Simulation summary

When Al1 Ca2 Ga1 Nb2 O10 (C2, #5) is calculated with r2SCAN, the directional harmonic mean hole mass ⟨1/m_h*⟩⁻¹ is 2.479 mₑ.
When Li2 Lu2 S1 Te3 (C2, #5) is calculated with optB88-vdW (remark: doubtful), the directional harmonic mean hole mass ⟨1/m_h*⟩⁻¹ is 1.780 mₑ.
We ran PBEsol on NaRbBi2S4 (C2) and found that its directional harmonic mean hole mass ⟨1/m_h*⟩⁻¹ is 1.401 mₑ, its isotropic shear modulus μ (Hill approximation) is 9.79 GPa, its VRH Young's modulus is 25.28 GPa, its Poisson's ratio (Hill) is 0.291 and its polycrystalline P-wave velocity is 2.615 km s⁻¹.
When Mg1 O6 Sn1 Ti1 Zn1 (R3, #146) is calculated with r2SCAN+D3(BJ), the directional harmonic mean hole mass ⟨1/m_h*⟩⁻¹ is 1.510 mₑ, the maximum zone-centre vibrational frequency of the computational cell is 686.6 cm^-1 and the excess enthalpy over a mechanical mixture of R3 Zn2TiSnO6 and R3 Mg2TiSnO6 is -8.302 meV atom⁻¹.
We ran PBEsol on Ga1 In2 N5 Y2 (R-3m, #166) and found that its directional harmonic mean hole mass ⟨1/m_h*⟩⁻¹ is 0.655 mₑ, its isotropic shear modulus μ (Hill approximation) is 70.65 GPa, its VRH Young's modulus is 187.2 GPa, its elastic constant C11 is 310.1 GPa and its elastic constant C12 is 135.8 GPa.
When Ag1 Cd2 Ga1 Te4 (I-42m, #121) is calculated with r2SCAN, the directional harmonic mean hole mass ⟨1/m_h*⟩⁻¹ is 0.215 mₑ, the isotropic shear modulus μ (Hill approximation) is 15.62 GPa, the VRH Young's modulus is 41.81 GPa, the elastic constant C11 is 56.35 GPa and the elastic constant C12 is 36.01 GPa.
When Ba2SnS3 (C2/c) is calculated with r2SCAN, the directional harmonic mean hole mass ⟨1/m_h*⟩⁻¹ is 0.883 mₑ and the maximum zone-centre vibrational frequency of the computational cell is 245.9 cm^-1.
We ran PBEsol on BiSb3O6 (Pc) and found that its directional harmonic mean hole mass ⟨1/m_h*⟩⁻¹ is 0.862 mₑ, its isotropic shear modulus μ (Hill approximation) is 24.90 GPa, its VRH Young's modulus is 58.03 GPa, its maximum zone-centre vibrational frequency of the computational cell is 638.6 cm^-1, its excess enthalpy over a mechanical mixture of Pccn Bi2O3 and Pccn Sb2O3 is -4.894 meV atom⁻¹ and its Poisson's ratio (Hill) is 0.165.
We ran vdW-DF on Al1 In1 O3 (R32, #155) (remark: doubtful) and found that its directional harmonic mean hole mass ⟨1/m_h*⟩⁻¹ is 1.883 mₑ.
We ran PBEsol on C3 Ge1 Zr2 (P3m1, #156) and found that its directional harmonic mean hole mass ⟨1/m_h*⟩⁻¹ is 1.300 mₑ, its isotropic shear modulus μ (Hill approximation) is 44.82 GPa, its VRH Young's modulus is 122.4 GPa, its elastic constant C11 is 233.7 GPa and its elastic constant C12 is 101.0 GPa.
When As10 P2 Ru3 (P-1, #2) is calculated with r2SCAN (remark: doubtful), the directional harmonic mean hole mass ⟨1/m_h*⟩⁻¹ is 0.509 mₑ.
We ran r2SCAN+D3(BJ)-ATM on Rb1 Se1 Tl1 (R3m, #160) and found that its directional harmonic mean hole mass ⟨1/m_h*⟩⁻¹ is 0.900 mₑ.